First-principles data

We ran optB88-vdW//rev-vdW-DF2 on the loss of one F atom from adsorbed RuOF2 to the Ru(0001) surface, leaving RuOF* and F* (remark: this method puts whole depositions too far uphill) and found that its reaction energy with each species adsorbed separately is -0.19 eV.

We ran RPBE//rev-vdW-DF2 on the loss of one Cl atom from adsorbed MoOCl4 to the Mo(110) surface, leaving MoOCl3* and Cl*, at a boron precoverage of 23.2 atoms per nm² (cell cross-section 1.12 nm^2) (remark: this method puts whole depositions too far uphill; an adsorbed state may be short-lived) and found that its reaction energy with each species adsorbed separately is -1.46 eV.